formula, case, functional, remark, result
α-cristobalite SiO2(101) with 4.9 single silanols per nm², "reaction O-SiPh(OMe)2* + H2O → O-Si(OH)(OMe)2* + C6H6 (co-reactant's ligand exchange; following O-H* + SiPh(OMe)3 → O-SiPh(OMe)2* + MeOH; the grafted Si is bonded to one O of the surface), 1.63 nm² cell", r2SCAN+rVV10, -, product-state bond length of the newly formed Si–O bond 1.62 angstrom
"OH/H-terminated Si(100)-(2×1), one of each per dimer, with all OH groups on the same side of the dimer row", "reaction O-H* + O-SiH2Cl* → (O)2SiH2* + HCl (later ligand exchange; following O-H* + SiH2Cl2 → O-SiH2Cl* + HCl; the grafted Si is bonded to one O of the surface), periodic surface cell, 1.18 nm²", r2SCAN+rVV10, -, product-state bond length of the newly formed Si–O bond 1.64 angstrom
"hydroxylated monoclinic ZrO2(-111), with 4.5 bridging OH per nm²", "reaction O-H* + Si(nPr)(OMe)3 → O-Si(nPr)(OMe)2* + MeOH (Si(nPr)(OMe)3 = trimethoxy(propyl)silane), 1.33 nm² cell", r2SCAN+rVV10, -, bond distance of the new Si-O bond in the final state 1.76 angstrom
amorphous Al2O3 film surface with an areal OH density of 7.2/nm², "reaction SiMe2(C2H4CF3)(NMe2) → SiMe2(C2H4CF3)* + NMe2* (SiMe2(C2H4CF3)(NMe2) = (dimethylamino)dimethyl(3,3,3-trifluoropropyl)silane), simulation cell cross-section 1.11 nm²", r2SCAN+rVV10, one patch of a glass that a learned potential made; other bonds change too; the slab has a lower form, bond distance of the new Si-O bond in the final state 1.77 angstrom; bond distance of the new N-Al bond in the final state 1.82 angstrom
amorphous HfO2 film surface with an areal OH density of 6.7/nm², "reaction O-H* + Si(nPr)(OMe)3 → O-Si(nPr)(OMe)2* + MeOH (Si(nPr)(OMe)3 = trimethoxy(propyl)silane), simulation cell cross-section 1.19 nm²", r2SCAN+rVV10, one patch of a glass that a learned potential made; other bonds change too, bond distance of the new Si-O bond in the final state 1.61 angstrom
(2×1)-reconstructed Si0.5Ge0.5(100) surface with each dimer atom terminated by one hydrogen atom, "etch step (*Ge)2(*GeH)Si(OH) + H2O(g) + H2O(g) → (*Ge)(*GeH)Si(OH)2 + *GeH + H2O(g) (H2O breaking the Si-Ge back bond, with a second H2O as the proton's relay), fourfold-coordinated Si, initially 1.66 Å from O and 2.39/2.39/2.46 Å from its Ge neighbors, 2.39 Å bond dissociates, 1.22 nm² simulation cell", r2SCAN+rVV10, one random arrangement of the alloy, "r(Si–O) (newly formed bond, product) 1.65 angstrom; r(Ge–H) (newly formed bond, product) 1.54 angstrom"
(0001) face of beta-Si3N4 carrying 6.0 NH2 and 6.0 NH groups per square nanometer, "etch step (*N)2(*NH)Si(OH) + H2O(g) → (*N)2Si(OH)2···*NH2 (H2O adding across the Si-N back bond (to *NH), with a neighbouring group of the surface as the proton's relay), supercell cross-section 1.50 nm²", r2SCAN+rVV10, -, "r(Si–O) (newly formed bond, product) 1.76 angstrom; length of the new N-H bond in the product (shorter of two) 1.02 Å; length of the new N-H bond in the product (longer of two) 1.03 Å"